{"compound": "Al(CH3)2Cl adsorbed on Al/Ni-terminated NiAl(110) precovered with 3.0 (EtCp) per nm²", "system": "1.64 nm² cell", "method": "rev-vdW-DF2", "remark": "it may split as it lands", "Al-C bond length within the adsorbate [Å]": 1.97, "Al-Cl bond length within the adsorbate [Å]": 2.22}